Simulation summary

| Crystal | Case | Functional | Remark | O(film)–Al(electrode) contacts per unit interface area [per nm²] | Shortest distance from a film oxygen atom to an electrode aluminum atom [Å] | Average O(film)–Al(electrode) contact distance [Å] | Zr(film)–Al(electrode) contacts per unit interface area [per nm²] | Shortest distance from a film zirconium atom to an electrode aluminum atom [Å] | Average Zr(film)–Al(electrode) contact distance [Å] |
|---|---|---|---|---|---|---|---|---|---|
| zero-bias MIM junction of FE ZrO2(001) (Pca2_1) with Al(111) on both sides | 8 cation planes thick, fcc Al strained to fit the film, abrupt single-domain model, polarization counted from cubic fluorite, at the interface that the polarization points away from | r2SCAN+rVV10 | not checked against measurements; the electrode is strained by up to 6.5% | 7.5 | 1.78 | 1.78 | 22.5 | 3.42 | 3.49 |